Calculated properties

Task: estimate the HSE12s result for TaNi5(100) [#12] (slab thickness = 7.6 Å) (remark: doubtful: it includes the strain energy of another functional's geometry).
Answer: surface energy per unit area 2.29 J/m2